First-principles data

## gas-phase reaction WOCl4(NCMe) → WOCl4 + MeCN, NCMe: acetonitrile
ωB97M-V//PBE0-D3(BJ) results
remark: this method missed its lab check
enthalpy of bond dissociation at 298 K: 62.4 kJ mol⁻¹
ΔG_r at 298 K and 1 bar: 24 kJ mol⁻¹
ΔG_r at 500 K and 1 bar: -4 kJ mol⁻¹
ΔG_r at 700 K and 1 bar: -31 kJ mol⁻¹

## aqueous half-reaction [Cu(H2O)6]²⁺ + e⁻ ⇌ [Cu(H2O)4]⁺ + 2 H2O
PBE0-D3(BJ)/SMD//B3LYP-D4 with 12 explicit outer waters results
remark: the method's mean absolute error on like measurements is 0.19 V
standard redox potential (vs. SHE): 0.37 V

## Ga-doped wurtzite Al0.75Sc0.25N with Ga on 16.7% of cation sites, (0001)-oriented film at +1% epitaxial strain, biaxial, one Al28Sc12Ga8N48 special quasirandom structure, uniform switching through the hexagonal layered (h-BN-type) phase
r²SCAN+rVV10 results
remark: this method missed its lab check; real films switch at far lower fields
E_c (intrinsic, max. path slope, forward): 25.0 MV/cm
intrinsic coercive field for backward switching, from the steepest slope of the energy path: 24.4 MV/cm

## CeO2 (ceria) (Fm-3m, No. 225), CaF2 prototype, tensile axis ∥ [111], all other σ_ij = 0
GGA-PBEsol results
remark: not checked against measurements
engineering strain at the peak of the tensile stress–strain curve: 15 %

## surface decomposition of AlBrI3* to AlI3* + Br* on the Al termination of Al3Ti(110)
harmonic transition-state theory on rev-vdW-DF2 results
remark: this method missed its lab check on barriers
log10 k_f(200 °C) in s⁻¹: 2.9
log10 k_f(300 °C) in s⁻¹: 4.6
log10 k_f(400 °C) in s⁻¹: 5.8
common logarithm of the rate constant of the back reaction in s⁻¹ per site, at 300 °C and unit coverages: -4.0

## Pd adatom on Ag(111)
transition-state theory on PBEsol with r²SCAN+rVV10's prefactor results
remark: the same calculation in r2SCAN+rVV10 missed its lab check on barriers; only a scale, as the barrier is under 3 kT
surface-diffusion hop rate per path, lowest-barrier direction, 25 °C: 1.8e+11 s⁻¹
surface-diffusion hop rate per path, lowest-barrier direction, 100 °C: 2.9e+11 s⁻¹
surface-diffusion hop rate per path, lowest-barrier direction, 250 °C: 5e+11 s⁻¹
surface-diffusion hop rate per path, lowest-barrier direction, 400 °C: 6.7e+11 s⁻¹

## H-covered Ru(0001) (θ = 1 ML, fcc sites), N atom (in C6H16N, which has no bond to the surface; bonded to H and 3 C) of reacted NEt3 (turned into C6H16N (with H from the slab, with no bond to the surface)), coverage 0.99 × 10¹⁴ cm⁻²
PBEsol ΔSCF on r²SCAN+rVV10 geometries results
remark: its lab check passed, but had no case like this; other products may be lower; the hole is probably overscreened in this small cell; a charge-transfer final state, so the main line may lie higher
E_B(N 1s) (E_F = 0, calibrated to one experimental line): 402.72 eV

## an N dangling bond (backed by two Ga and one Al) near the interface of Si3N4 on the polar faces of Al0.25Ga0.75N, 1.1 Å into the Al0.25Ga0.75N from interface 2, the N face, (000-1), of Al0.25Ga0.75N against Si3N4
HSE results
remark: one site in one model; this method failed its lab check on Si and SiC
position of the vertical 0 → -1 level above the top of the valence band of Al0.25Ga0.75N: 2.28 eV
Franck-Condon relaxation energy in charge state -1 after the vertical transition from 0: 0.76 eV
position of the vertical -1 → 0 level above the top of the valence band of Al0.25Ga0.75N: 0.84 eV
Franck-Condon relaxation energy in charge state 0 after the vertical transition from -1: 0.68 eV
mass-weighted displacement ΔQ between charge states 0 and -1: 1.5 amu^½ Å

## α-cristobalite SiO2(101) slab bearing 4.9 NH2 per square nanometer of surface, band of the symmetric N-H stretch of weakly hydrogen-bonded NH2 bonded to Si (the lower in wavenumber of 2 such; 4 modes per cell), cell covering 1.6 square nanometres
GGA-PBEsol results
remark: not checked against measurements; one of several forms of this termination
infrared intensity per cell for polarization perpendicular to the surface: 13 km/mol

## amorphous-phase InGaZnO4, O atom (of a hydroxyl; neighbours Zn at 2.00 Å (which has 4 O), Zn at 2.15 Å (4 O), In at 2.18 Å (6 O); H at 0.979 Å; 0.98 Å from the defect) at interstitial H (charge +1; as a hydroxyl; nearest metals Zn at 2.5 Å, Zn at 2.5 Å, In at 2.6 Å, Zn at 2.7 Å and Ga at 3.1 Å), broadening of 1 eV, energy axis shifted so the ZnO peak matches experiment
r²SCAN with half a core hole results
remark: not checked against measurements; a learned potential made the glass; includes a lasting rearrangement of the glass
O K-edge σ_abs at peak 1 of 2: 0.63 Mb
O K-edge absorption cross section at the 2nd of 2 peaks: 1.47 Mb

## V_Si in free-standing monolayer WSi2N4
dielectric-dependent range-separated hybrid r²SCAN results
remark: an unsure charge correction; such values missed their lab check
E(-1/-2) - E_VBM: 1.40 eV
E_CBM - E(-1/-2): 1.86 eV
ε(-1/-2) vs. vacuum: -4.40 eV

## H-terminated Si0.5Ge0.5(001)-(2×1) apart from the reaction site, pseudomorphically strained to Si (−2.0%), reaction Cl* + H* → HCl(g) (recombinative desorption) at the two atoms of one dimer (Si-Cl and Si-H), cell cross-section 2.36 nm² parallel to the surface
r²SCAN+rVV10 results
remark: not checked against measurements; one random arrangement of the alloy
energy of reaction to the separated products: 3.02 eV
energy change of reaction up to the adsorbed products: 2.78 eV
energy required to desorb the gaseous product: 0.24 eV

## amorphous Si3N4 surface with 4.3 NH2 nm⁻² and 4.3 NH nm⁻², reaction NH2* + aniline → NHPh* + NH3, A = 1.16 nm², P = 10 Pa
transition-state theory on rev-vdW-DF2//r²SCAN+rVV10 results
remark: this method missed its lab check on sticking probabilities; its edge-sharing tetrahedra may be unusually reactive; one patch of a glass that a learned potential made; the adsorbed and transition states count from slightly different forms of the surface; the slab has a lower form; with estimated vibrations
log10 of the site-normalised net rate (s⁻¹) at 150 °C, parallel reactions not considered: -12.6
log10 of the site-normalised net rate (s⁻¹) at 250 °C, parallel reactions not considered: -10.4
log10 of the site-normalised net rate (s⁻¹) at 350 °C, parallel reactions not considered: -9.0
log10 of the site-normalised net rate (s⁻¹) at 450 °C, parallel reactions not considered: -7.9

## gas-phase ion-pair formation e⁻ + NEtMe → CH3NCHCH3⁺ + H⁻ + e⁻, parent molecule: ethylmethylaminyl radical
B2GP-PLYP-D3(BJ)//ωB97X-D3(BJ) results
remark: not checked against measurements
thermochemical onset at 0 K: 9.37 eV

## reconstruction of the clean β-phase Ga2O3 (010) face, with 2.9 O removed per nm² and 2 Cl put in place of each, simulation cell with a 1.37 nm² cross-section parallel to the surface
r²SCAN+rVV10 results
remark: a rebuilt layer, which a real surface needn't reach
number of severed backbonds in the slab cell: 3

## GaN (gallium nitride) (P63mc, No. 186), ordered alloy with Al on 1 of 6 Ga sites, wurtzite, charge-neutral Ga5AlN6 supercell, space group P31m, (10-10)[-12-10] shear, other stress components relaxed
GGA-PBEsol results
shear force per unit deformed area at 21% shear strain: 17.9 GPa
shear force per unit deformed area at 24.5% shear strain: 18.9 GPa
shear force per unit deformed area at 28% shear strain: 18.9 GPa
shear force per unit deformed area at 29.8% shear strain: 18.7 GPa
shear force per unit deformed area at 31.5% shear strain: 18.1 GPa